First-principles data

formula & case & method & remark & result \\
\hline
amorphous In-Ga-Zn oxide (In:Ga:Zn = 1:2:1) & O atom (bonded to 2 In and 2 Ga at 1.98 to 2.26 Å), defect-free, quenched sample 1 & DFT (r2SCAN) & such values missed their lab check; a learned potential made the glass & oxygen-17 quadrupolar coupling C_Q -2.49 MHz; quadrupole asymmetry parameter η 0.30 \\
amorphous oxide with a metal composition of In:Ga:Zn = 2:1:2 & O atom (bonded to 2 Ga and 1 Zn at 1.82 to 1.98 Å), defect-free, quenched sample 2 & DFT (r2SCAN) & such values missed their lab check; a learned potential made the glass & oxygen-17 quadrupolar coupling C_Q 4.73 MHz; quadrupole asymmetry parameter η 0.58 \\
non-crystalline InGaZnO4 formed by cooling at 270 kelvin per picosecond & O atom (bonded to 2 Ga and 1 Zn; 2.90 Å from the defect) at an O vacancy (charge +2; the missing O was bonded to 1 In, 1 Ga and 2 Zn; nearest metals In at 2.2 Å, Ga at 2.4 Å, Zn at 2.4 Å, Zn at 2.5 Å and In at 3.6 Å) & LAK on r2SCAN geometries & such values missed their lab check; a learned potential made the glass & oxygen-17 quadrupolar coupling C_Q 4.78 MHz \\
amorphous In-Ga-Zn oxide (In:Ga:Zn = 3:1:2) & O atom (bonded to 3 In; 2.08 Å from the defect) at interstitial H (charge -1; as a hydroxyl; nearest metals Zn at 2.3 Å, In at 2.4 Å, In at 2.7 Å, In at 2.8 Å and In at 3.0 Å) & DFT (r2SCAN) & such values missed their lab check; a learned potential made the glass; metals trap two of the electrons, and in HSE06 such forms are almost never as stable as charge +1; includes a lasting rearrangement of the glass & oxygen-17 quadrupolar coupling C_Q 5.58 MHz; quadrupole asymmetry parameter η 0.17 \\
amorphous oxide with a metal composition of In:Ga:Zn = 2:3:1 & O atom (bonded to 1 In, 1 Ga and 1 Zn; to 1 In, 2 Ga and 1 Zn without the defect; 3.50 Å from the defect) at interstitial H (charge -1; as a hydroxyl; nearest metals Ga at 2.5 Å, Ga at 2.6 Å, Ga at 2.6 Å, In at 2.9 Å and In at 2.9 Å) & HSE06 on r2SCAN geometries & such values missed their lab check; a learned potential made the glass; it may ionize in a larger cell; metals trap two of the electrons, and in HSE06 such forms are almost never as stable as charge +1 & oxygen-17 quadrupolar coupling C_Q 2.78 MHz \\
amorphous gallium-zinc oxide (1:2 Ga:Zn) & O atom (bonded to 1 Ga and 3 Zn at 1.88 to 2.18 Å), defect-free, quenched sample 1 & r2SCAN with semicore states & such values missed their lab check; a learned potential made the glass & oxygen-17 quadrupolar coupling C_Q -2.33 MHz \\
amorphous oxide with a metal composition of In:Ga:Zn = 4:1:1 & O atom (bonded to 3 In and 1 Ga; 3.92 Å from the defect) at an O vacancy holding one H (charge -1; as H on metal; the missing O was bonded to 3 In and 1 Ga; nearest metals In at 1.6 Å, In at 1.7 Å, In at 2.5 Å, In at 3.3 Å and In at 3.4 Å) & HSE06 on r2SCAN geometries & such values missed their lab check; a learned potential made the glass; it may ionize in a larger cell; metals trap two of the electrons, and in HSE06 such forms are almost never as stable as charge +1 & oxygen-17 quadrupolar coupling C_Q 4.09 MHz \\
amorphous oxide with a metal composition of In:Ga:Zn = 4:2:3 & O atom (bonded to 2 In, 1 Ga and 1 Zn; 3.35 Å from the defect) at interstitial H (charge -1; as H on metal; nearest metals Zn at 1.7 Å, Zn at 1.8 Å, In at 2.4 Å, In at 3.2 Å and Ga at 3.2 Å) & DFT (r2SCAN) & such values missed their lab check; a learned potential made the glass; usually not the lowest form at this charge; includes a lasting rearrangement of the glass & oxygen-17 quadrupolar coupling C_Q -3.71 MHz; quadrupole asymmetry parameter η 0.24 \\
amorphous indium-zinc oxide (1:3 In:Zn) & O atom (bonded to 1 In and 3 Zn; 3.97 Å from the defect) at interstitial H (charge -1; as H on metal; nearest metals Zn at 1.7 Å, Zn at 1.8 Å, Zn at 2.5 Å, Zn at 2.6 Å and Zn at 3.0 Å) & HSE06 on r2SCAN geometries & such values missed their lab check; a learned potential made the glass; usually not the lowest form at this charge; includes a lasting rearrangement of the glass & oxygen-17 quadrupolar coupling C_Q -2.84 MHz \\
amorphous oxide with a metal composition of In:Ga:Zn = 1:3:6 & O atom (bonded to 1 Ga and 2 Zn; 2.47 Å from the defect) at an O vacancy holding two H (charge 0; as two H on metals; the missing O was bonded to 1 In, 1 Ga and 2 Zn; nearest metals Ga at 1.8 Å, Zn at 1.8 Å, Zn at 2.5 Å, In at 2.9 Å and Zn at 3.5 Å) & HSE06 on r2SCAN geometries & such values missed their lab check; a learned potential made the glass; includes a lasting rearrangement of the glass & oxygen-17 quadrupolar coupling C_Q 5.75 MHz \\
amorphous In-Ga oxide (In:Ga = 1:1) & O atom (bonded to 3 Ga; 2.88 Å from the defect) at interstitial H (charge -1; as H on metal; nearest metals In at 1.8 Å, Ga at 2.1 Å, In at 2.3 Å, Ga at 3.3 Å and In at 3.4 Å) & DFT (r2SCAN) & such values missed their lab check; a learned potential made the glass; usually not the lowest form at this charge & oxygen-17 quadrupolar coupling C_Q 5.24 MHz; quadrupole asymmetry parameter η 0.53 \\
amorphous oxide with a metal composition of In:Ga:Zn = 1:1:4 & O atom (bonded to 1 In, 1 Ga and 1 Zn at 1.79 to 2.11 Å), defect-free, quenched sample 1 & LAK on r2SCAN geometries & such values missed their lab check; a learned potential made the glass & oxygen-17 quadrupolar coupling C_Q -4.53 MHz \\